First-principles data

crystal	symmetry	system	theory	remark	result
gas-phase conversion of SiClF(CH<sub>3</sub>)<sub>2</sub> to SiClF<sub>2</sub>CH<sub>3</sub> via protonolysis by HF with release of CH<sub>4</sub>	-	-	transition-state theory with Eckart tunneling on ωB97M-V//ωB97X-D3(BJ)	this method missed its lab check on rates	log10 of the high-pressure-limit rate constant (cm³ molecule⁻¹ s⁻¹) at 100 °C -33.1; log10 of the high-pressure-limit rate constant (cm³ molecule⁻¹ s⁻¹) at 200 °C -29.0; log10 of the high-pressure-limit rate constant (cm³ molecule⁻¹ s⁻¹) at 300 °C -26.3; log10 of the high-pressure-limit rate constant (cm³ molecule⁻¹ s⁻¹) at 400 °C -24.4
nitrided SiO2 on the polar faces of 4H-SiC	-	N atom (bonded to 3 Si at 1.71 to 1.89 Å; 2.4 Å from the defect's centre; 1.1 Å into the amorphous SiO2 from the interface at the Si face (0001) of 4H-SiC) at interstitial H (charge -1; 2.1 Å into the amorphous SiO2 from the interface at the Si face (0001) of 4H-SiC) in a stack	HSE06	one small model of the interface	IAO partial charge on N in the ground state -1.14 e
aqueous cleavage of the Si-N bond of Si(OSi(OH)3)(OH)2-NHSiH3 (a cluster model of nitride with silica on it) by HO2⁻ (keeping its O-O bond)	-	3 further explicit waters, etchant at 1 mol/L, associative path	ωB97M-V/C-PCM//B3LYP-D4	this method missed its lab check; the change with temperature is unreliable; ωB97M-V's Si-N barriers are far below those from measured etch rates	lg(k/s⁻¹) per bond from Eyring theory at 80 °C and c(etchant) = 1 mol/L 6.5
cubic InP	F-43m, no. 216	P-on-In antisite complexed with a Mg-on-In substitution, charge -1, C1 symmetry, local vibrational mode: the 11th highest of 14 found about its light atoms, in a phonon gap	r2SCAN	its lab check passed, but had no case like this; further local modes may be missing	vibrational frequency in the harmonic approximation 216 cm^-1; harmonic vibrational wavenumber after ²⁴Mg → ²⁶Mg substitution of the defect Mg atom 215 cm^-1
Sb substituted for Si at the (211) twin boundary of C11b-type MoSi<sub>2</sub>	-	substituting for Si 1.2 Å from the boundary plane, one solute atom per 0.85 nm²	r2SCAN	not checked against measurements	solute segregation energy, referenced to a substitutional site in bulk MoSi<sub>2</sub> (negative values favour segregation) -0.24 eV
YF<sub>3</sub>(010) slab with one more YF<sub>3</sub> unit	-	reaction Y* + 3 F* + SiCl4(g) → YF2Cl(g) + SiFCl3(g) at the added Y atom (originally bonded to 6 F), 1.66 nm² cell	RPBE//r2SCAN+rVV10	r2SCAN+rVV10 missed its lab check on which materials etch	overall reaction energy per atom removed 1.50 eV
4H-SiC	P63mc	C on Si's site next to Mg on Si's site, 4H polytype, charge +1, spin 3/2, on the hexagonal site of Si and the quasi-cubic site of Si, about Cs symmetry, nucleus: Mg with 4 C at 2.13 to 2.24 Å, part of the defect, 3.02 Å from the atom with the most spin	HSE06	-	integrated spin magnetization in the atom's Voronoi volume 0.096 electrons; s-projected spin magnetization within the atom's PAW sphere -0.010 electrons; PAW-sphere p spin population of the atom 0.033 electrons; d contribution to the site's PAW-sphere spin magnetisation 0.014 electrons
InAlP<sub>2</sub>	P-4m2, no. 115	Fe-on-Al substitution	HSE06	-	Fe–P nearest-neighbour bond length for charge 0 2.38 angstrom; Fe off-site displacement, q = 0 0.01 angstrom; Fe–P nearest-neighbour bond length for charge -1 2.40 angstrom; Fe off-site displacement, q = -1 0.00 angstrom
pristine Cu(110) slab	-	gain peak (mostly the antisymmetric deformation of CH3 bonded to N) in the infrared difference spectrum (after less before, reacting groups only, field normal to the surface, 20 cm-1 line width) of the step SiMe3(NMe2) → SiMe3* + NMe2*, 1.1 nm² cell	r2SCAN+rVV10	not checked against measurements; the product may have lower forms	increase in infrared intensity per cell (equivalent single line of the same height) 2.3 km/mol
reaction Zr(C2H5)Cp2Cl* → Zr(C2H4)Cp2Cl* + H* on Al-terminated D023-ZrAl3(110)	-	-	rev-vdW-DF2	-	transition-state C–H bond length for the bond being broken 1.65 angstrom; imaginary frequency of the transition state (magnitude, rigid slab) 865 cm^-1; net Bader charge of the adsorbate at the transition state -1.02 e; zero-point vibrational energy correction to the forward reaction barrier -0.17 eV
•Si≡Si3 defect near the Al<sub>2</sub>O<sub>3</sub>/Si(001) interface	-	0.5 Å into the Si from interface 2, the lower (001) face of Si against Al2O3, total charge 0, reaction: Si-H + HF → Si-F + H2	r2SCAN+rVV10 + transition-state theory with a kT/h prefactor	one path at one site in one model; not checked against measurements	log10 of the ZPE-corrected forward rate constant in s⁻¹ at 125 °C -2.2; log10 of the ZPE-corrected forward rate constant in s⁻¹ at 400 °C 4.2; log10 k_−1 (k_−1 in s⁻¹, reverse step, ZPE-corrected) at 125 °C -9.7; log10 k_−1 (k_−1 in s⁻¹, reverse step, ZPE-corrected) at 400 °C -0.2
low-cristobalite SiO<sub>2</sub>(101) carrying 4.9 single (Q³) SiOH groups per 100 Å²	-	reaction O-Ge(OMe)3* + Te(SiMe3)2 → O-Ge(OMe)2(Te(SiMe3))* + SiMe3(OMe) (ligand swap with a co-reactant; following O-H* + Ge(OMe)4 → O-Ge(OMe)3* + MeOH; the grafted Ge is bonded to one O of the surface), 1.63 nm² cell	r2SCAN+rVV10	not checked against measurements; a higher saddle may lie on the way	E<sub>act</sub> (adsorbed reactants → TS) 0.83 eV; saddle-point energy relative to the reactant asymptote 0.01 eV; reverse barrier from the adsorbed products 1.69 eV; overall ΔE‡ including the desorption step (greatest rise from any state to any that follows it) 0.83 eV
the aqueous conversion of [Mo(C2H3O2)(OH)3(H2O)2] (distorted octahedral, triplet, ligand bound by 1 carboxyl O) to [Mo(C2H3O2)(OH)3(H2O)] (trigonal bipyramidal, triplet, ligand bound by 1 carboxyl O)	-	balanced by liquid water; ligand, in any protonation state: acetate	LC-ωPBE-D3(BJ)/SMD//B3LYP-D4 with no outer waters	not checked against measurements	standard Gibbs energy change at 25 °C -2.8 kJ mol⁻¹
transition state of the gas-phase oxidative addition NbCp(CO)3 + CH3CH2I → Nb(C2H5)CpI(CO)3	-	singlet path	ωB97X-D3(BJ)	-	magnitude of the imaginary wavenumber 466 cm^-1; Hirshfeld fragment charge (first reactant) -0.05 e
Ga<sub>3</sub>AlP<sub>4</sub>	P-43m, no. 215	Ce-on-Al substitution, an ordered alloy	G0W0@r2SCAN + r2SCAN relaxation energies	less sure for a partly filled d or f shell; a doubtful quasiparticle; not converged with the cell's size; not checked against measurements	(0/+) level relative to the valence band maximum 0.73 eV
a-In-Ga-O (cation ratio In:Ga = 2:1)	-	In atom (bonded to 6 O; 3.99 Å from the defect) at an O vacancy (charge +2; the missing O was bonded to 3 In; nearest metals In at 2.2 Å, In at 2.3 Å, In at 2.5 Å, In at 3.4 Å and In at 3.4 Å)	HSE06 on r2SCAN geometries	such values missed their lab check, which had only other elements; a learned potential made the glass	¹¹⁵In C_Q -209 MHz